DFT results

Compound	Symmetry	Theory	E(⁴T_1(F)) of Co²⁺ [eV]	Co²⁺ ⁴T_1(P) band position [eV]
Mg2CdTe3	No. 9	NEVPT2	0.63	2.23